First-principles data

Task: estimate the HSE06@PBE result for the (10-10) surface plane of wurtzite gallium mononitride (space group P6₃mc) (11.0-Å-thick slab).
Answer: VBM depth below vacuum 6.5 eV
Experiment gives GaN (P63mc) an ionisation energy of 7.5 eV (p-type; sum of electron affinity and band gap).

Q: What does PBE give for Cd4HgS5 (space group I-4m2)?
A: The calculated lowest direct bandgap is 0.659 eV.

Q: What does PBE0 give for zinc-blende gallium monophosphide (space group F-43m)?
A: The calculated bandgap is 2.9 eV.
Experimentally, it has a band gap of 2.35 eV (zincblende, 0 K).

Task: estimate the r2SCAN result for a neutral aluminum-site vacancy (VAl) in ordered In₀.₅Al₀.₅As₀.₅Sb₀.₅ (space group R3m) (28-atom simulation cell).
Answer: electronic DOS in a window of about ±0.4 eV centered on the Fermi energy 0.361 states/eV per atom

Q: What does PBE give for the (10-10) surface plane of TiPdGe (space group P-62m) (3.8-Å-thick slab)?
A: The average nearest-neighbour interatomic distance is 2.573 Å, the height difference between the highest and lowest nuclei in the film is 2.565 Å and the minimum nearest-neighbour distance is 2.530 Å.

Task: estimate the r2SCAN+D3(BJ) result for a neutral Sb-on-S antisite (6-fold site) in a sheet of Sb4S3Te3 (20-atom cell).
Answer: WF 5.3 eV

Task: estimate the r2SCAN+D3(BJ) result for beta-indium(II) selenide (space group P6₃/mmc).
Answer: enthalpy of formation -0.7 eV atom⁻¹
In the lab, InSe (rhombohedral, R3m) shows a formation enthalpy of -118 kJ/mol (298 K).

Q: What does PBE give for the (100) surface plane of Li₄AgCl₅ (space group I4/mmm) (7.5-Å-thick slab)?
A: The EA is 3.2 eV.

Task: estimate the PBE result for CdMnO₂ (space group Cm).
Answer: enthalpy of formation -1.2 eV atom⁻¹

Task: estimate the SevenNet-l3i5+D3(BJ) (machine-learned potential) result for ordered LiTa₀.₅Nb₀.₅O₃ (space group R3).
Answer: E_mix (ref. LiNbO₃ and LiTaO₃, both R3c) 2.381 meV per atom

Task: estimate the PET-OMat-S (machine-learned potential) result for neutral carbon on the nitrogen site (CN) in TiW₂CN₂ (space group P-6m2) (24-atom supercell, referenced to the pure elements).
Answer: E_form 1.4 eV

Task: estimate the r2SCAN result for yttrium nickel borocarbide (space group I4/mmm).
Answer: electronic DOS in a window of about ±0.4 eV centered on the Fermi energy 0.389 states/eV per atom